Compound  Symmetry  System  Functional  Remark  DOS near E_F (about ±0.4 eV) [states/eV per atom]
NbAl₅  P6₃22  -1.6% uniaxial strain parallel to [0001]  AM05  doubtful: the average over energy may be far from the value at the Fermi level itself, and can even change the other way  0.488